Calculated properties

HSE06 run on monoclinic Lu₂O₃ finished: calculated minimum direct band gap = 5.74 eV [experiment: Lu2O3 (Ia-3): band gap 5.5 eV]
r2SCAN+U run on YMoO₃ (Pnma, orthorhombic) finished: calculated minimum direct band gap = 3.16 eV